Se-doped 3C-SiC (F-43m) with 6.25% of the C sites substituted (3.0×10²¹ cm⁻³), neutral dopants on a regular lattice, r2SCAN cell of the dopant-free crystal, SOC off by DFT (r2SCAN) (remark: not checked against measurements; the Fermi level is uncertain) -> Fermi level above the conduction band edge 1.142 eV
Te-substituted InN (P63mc, N-site dopant fraction 6.25%, dopant concentration 2.0×10²¹ cm⁻³), neutral dopants on a regular lattice, r2SCAN cell of the dopant-free crystal, SOC off by LAK on r2SCAN geometries (remark: the same calculation in HSE06 missed its lab check) -> computed change in the band gap on doping (between the host-like band edges) -0.246 eV
wurtzite gallium(III) nitride (space group P6₃mc), germanium dopant on a gallium site complexed with a manganese dopant on a gallium site (Ge_Ga–Mn_Ga), charge 0, spin 5/2, about C1 symmetry, nucleus: Mn with 4 N at 2.06 to 2.11 Å, part of the defect and with the most spin by r2SCAN on HSE06 geometries (remark: not checked against measurements) -> quadrupole coupling eQVzz/h of ⁵⁵Mn 16.5 MHz
amorphous indium zinc oxide with an atomic In:Zn ratio of 1:3, O atom (bonded to 1 In and 3 Zn; 2.78 Å from the defect) at an O vacancy (charge 0; the missing O was bonded to 1 In and 3 Zn; nearest metals Zn at 1.5 Å, Zn at 1.5 Å, In at 2.1 Å, Zn at 2.5 Å and Zn at 3.0 Å) by HSE06 on r2SCAN geometries (remark: such values missed their lab check; a learned potential made the glass; it may ionize in a larger cell) -> quadrupole coupling C_Q of ¹⁷O -3.51 MHz
2×1-reconstructed Ge(100) with OH and H sharing each dimer and no alternation of the OH side along the row, reaction O-H* + ZnEt2 → O-ZnEt* + C2H6 (first ligand exchange), surface cell area 1.28 nm² by r2SCAN+rVV10 (remark: not checked against measurements) -> adsorption energy before reaction (negative if bound) -0.83 eV, reaction energy (from the separated reactants to the separated products) -1.47 eV, reaction energy (from the separated reactants to the adsorbed products, before desorption) -1.66 eV, desorption energy of the gaseous product 0.20 eV
single Ag atom adsorbed on clean InP(110) by transition-state theory on rev-vdW-DF2 with r2SCAN+rVV10's prefactor (remark: the same calculation in r2SCAN+rVV10 missed its lab check on barriers) -> rate per path of hopping in the second easiest direction (25 °C) 0.042 s⁻¹, rate per path of hopping in the second easiest direction (100 °C) 22 s⁻¹, rate per path of hopping in the second easiest direction (250 °C) 27000 s⁻¹, rate per path of hopping in the second easiest direction (400 °C) 1.4e+06 s⁻¹
amorphous In2O3, O atom (bonded to 4 In; 3.77 Å from the defect) at interstitial H (charge +1; as a hydroxyl; nearest metals In at 2.4 Å, In at 2.4 Å, In at 2.5 Å, In at 2.7 Å and In at 3.5 Å) by DFT (r2SCAN) (remark: such values missed their lab check; a learned potential made the glass; the structure isn't a minimum in HSE06) -> quadrupole coupling C_Q of ¹⁷O -1.07 MHz, field-gradient asymmetry η 0.85
amorphous In-Ga oxide (In:Ga = 2:1), O atom (neighbours Ga at 1.96 Å (which has 5 O), In at 2.08 Å (6 O), In at 2.08 Å (5 O); 2.61 Å from the defect) at an O vacancy holding one H (charge +1; as H on metal; the missing O was bonded to 4 In; nearest metals In at 2.2 Å, In at 2.2 Å, In at 2.4 Å, In at 2.6 Å and In at 3.6 Å) by LAK on r2SCAN geometries (remark: such values missed their lab check; a learned potential made the glass) -> quadrupole coupling C_Q of ¹⁷O 4.69 MHz, field-gradient asymmetry η 0.12